{"compound": "WNb", "space_group": "R3", "method": "LAK", "density of states within about 0.2 eV of the Fermi energy [states/eV per atom]": 0.787}
{"compound": "F6 Hf1 Mg1", "space_group": "Fm-3m", "method": "DFT-HSE06", "calculated band gap [eV]": 9.73}
{"compound": "As1 Ga5 P4", "space_group": "I-4m2", "method": "DFT-PBEsol", "static dielectric constant ε_0": 13.2}
{"compound": "C3 Hf1 Nb2", "space_group": "P-3m1", "method": "DFT-r2SCAN", "lattice constant a [Å]": 3.207, "c [Å]": 7.835, "ρ [g/cc]": 9.524, "average nearest-neighbor distance [Å]": 2.257}
{"compound": "Hg1 Mg7 O8", "space_group": "Pmmm", "method": "PBEsol+D3", "remark": "doubtful: it includes the strain energy of another functional's geometry", "heat of formation [eV per atom]": -2.45}
{"compound": "D022 VNi3", "space_group": "I4/mmm", "method": "DFT (LDA)", "density of states within about 0.2 eV of the Fermi energy [states/eV per atom]": 0.642, "avg. Fermi velocity v_F [10⁵ m/s]": 2.816}
{"compound": "Al1 Co1 Si1", "space_group": "P21/m", "method": "DFT-HSE06", "density of states within about 0.2 eV of the Fermi energy [states/eV per atom]": 0.358}
{"compound": "Au5 Ti1", "space_group": "Cmmm", "system": "at 5 GPa", "method": "DFT-r2SCAN", "maximum distance from Ti to its first-shell neighbors [Å]": 2.888, "volumetric strain [%]": -3.032}
{"compound": "trigonal BaSi2", "space_group": "P-3m1", "system": "+0.75% biaxial strain in the (0001) plane", "lab value": "unstrained BaSi2 (Pnma): band gap = 1.3 eV", "method": "DFT-HSE06", "calculated band gap [eV]": 0.00}
{"compound": "Ge1 O8 Si1 Zr2", "space_group": "I-4m2", "system": "ε_biax = -1% in the (110) plane", "method": "DFT-r2SCAN", "remark": "without LO-TO splitting", "maximum zone-center phonon frequency (no LO-TO splitting) [cm^-1]": 989}
{"compound": "As1 C1 Mg1 Sc2", "space_group": "P4/mmm", "method": "optB86b-vdW", "heat of formation [eV per atom]": -0.70}
{"compound": "Al1 Ga1 O2 S2 Zn1", "space_group": "C2", "system": "ε_biax = +2% in the (001) plane, all other strains zero", "method": "DFT-PBEsol", "remark": "without LO-TO splitting", "maximum zone-center phonon frequency (no LO-TO splitting) [cm^-1]": 663}
{"compound": "Na1 O6 Pb2 Ru1", "space_group": "R3", "method": "rev-vdW-DF2+U", "density of states within about 0.2 eV of the Fermi energy [states/eV per atom]": 0.348, "electron spin polarization in an energy window around E_F [%]": 22.17, "maximum spin magnetic moment on a single atom [Bohr magnetons]": 0.951}
{"compound": "Br1 H1 Se1 Tl2", "space_group": "P21/m", "method": "DFT-r2SCAN", "calculated E_g (direct) [eV]": 2.007}
{"compound": "Al2 Mo1", "space_group": "Cmmm", "system": "keeping the TaAl2 lattice", "method": "optB86b-vdW", "density of states within about 0.2 eV of the Fermi energy [states/eV per atom]": 0.823}
{"compound": "MgGeN2", "space_group": "P3m1", "method": "DFT-PBEsol", "C33 [GPa]": 276.8, "C44 [GPa]": 54.61, "Poisson's ratio (Voigt–Reuss–Hill average)": 0.279, "aggregate compressional wave velocity V_P [km/s]": 7.340, "transverse wave speed c_T in a polycrystalline solid [km/s]": 4.066, "Debye temperature Θ_D from the average sound velocity [K]": 589.4}